Task: estimate the BEEF-vdW result for a (100)-oriented surface of LaAgZn2 in Pnma (10.5 Å film) (remark: doubtful: it includes the strain energy of another functional's geometry).
Answer: surface energy 0.95 J/m2

Q: What does PET-OMAD-S (machine-learned potential) give for the (0001) surface of Mg6Rh2Pd in P-3m1 (16.9 Å film)?
A: The surface energy is 1.09 J/m2.